First-principles data

Within r²SCAN+rVV10, the reaction SiH2Cl2(g) → SiHCl2* + H* (dissociative adsorption) at the two atoms of one dimer (bare Ge and bare Ge) on silicon (001) with a three-layer germanium overlayer and a clean (2×1) surface (surface cell area 2.36 nm²) is found to have a d(Si–Ge) at the TS (bond formed) of 2.61 angstrom, a d(H–Ge) at the TS (bond formed) of 1.70 angstrom, a transition-state interatomic distance of the Si–H bond broken in the reaction of 1.72 angstrom and a lower bound on the imaginary frequency of the transition state of 94 cm^-1.